First-principles data

| formula | symmetry | system | method | remark | work function [eV] |
|---|---|---|---|---|---|
| Pt3Te2 | R32 | (0001) surface, 10.6 Å film | r2SCAN+SOC | - | 5.2 |
| Fe2PtPd | P4/mmm | (110) surface, 9.5 Å film | HISS | doubtful: the run may have ended in a false, metastable or unconverged electronic or spin state | 4.6 |
| SbSe2 | P-3m1 | sheet, 1L | HSE06+D3(BJ) | - | 5.4 |
| VSnS2Se2 | P2/m | sheet, 1L | PBEsol+SOC | - | 5.6 |
| Zr2Pd4ZnAl | P-3m1 | (10-10) surface plane, film 3.7 angstroms in thickness | DFT-r2SCAN | - | 3.9 |
| Zr3TiTe8 | R-3m | sheet, 2 layers | r2SCAN+SOC | - | 5.0 |
| Y3Pd2Ga3Ge | P-62m | (10-10) surface plane, film 12.7 angstroms in thickness | DFT-r2SCAN | - | 3.2 |
| Rh2Pt | P-3m1 | (0001) surface plane, film 6.6 angstroms in thickness | TM | - | 5.2 |
| SrScSn | P4/nmm | (100) surface plane, film 11.9 angstroms in thickness | MS1 | - | 3.2 |
| Nb8Au | I4/mmm | (100) surface, 4.8 Å film | DFT-PBEsol | - | 3.7 |
| ScAuAg | - | (110) film, ≈7 Å thick, Ag → Cu substitution at the outermost Ag sites | DFT-HSE06 | - | 3.9 |
| MnRh5Cu2 | I4/mmm | (100) surface, 7.5 Å film | DFT-PBEsol | - | 5.0 |
| TiRu2Ge | - | (110) film, around 8 Å in thickness | MS-PBEl | - | 4.2 |
| Hf2MoPd | Fm-3m | (110) surface plane, film 11.5 angstroms in thickness | r2SCAN+D3(BJ)+SOC | - | 4.3 |
| NbTi2C3 | P-3m1 | (10-10) surface plane, film 13.3 angstroms in thickness | DFT-r2SCAN | - | 4.0 |
| ScHfCo2 | P4/mmm | (110) surface plane, film 4.4 angstroms in thickness | DFT-r2SCAN | - | 3.8 |
| Pt2Cu | Pnma | (100) surface plane, film 7.6 angstroms in thickness | DFT-PBEsol | - | 5.5 |
| Ti2Ta5 | I4/mmm | (100) surface plane, film 8.2 angstroms in thickness | BEEF-vdW | - | 3.9 |
| Au2Cu8Si | - | (100) film, ca. 13 Å thick, in the ordered crystal's own setting | GAM | - | 4.4 |
| Sc2SiS | - | (11-20) film, about 7 Å thick ({110} on the underlying cubic axes), with Y for the outermost Sc | HSEsol+SOC | - | 3.7 |
| Ge2Bi2Se5 | - | Br substituting for Se (next to 3 Bi) in a sheet, 20% Br | vdW-DF3-opt2 | doubtful | 4.6 |
| RhIn2 | P-62m | (10-10) surface plane, film 19.2 angstroms in thickness | HISS | - | 4.3 |
| Hf2VS6 | R-3 | sheet, 2 layers | WC | - | 5.9 |
| ScHfIrPd | F-43m | (110) surface, 4.6 Å film | r2SCAN+SOC | - | 3.7 |